We ran PBEsol on (11$\bar{2}$3)[1$\bar{1}$00] symmetric tilt grain boundary in hcp Ru (remark: the same calculation in r2SCAN missed its lab check) and found that its grain boundary energy is 2.014 J m-2.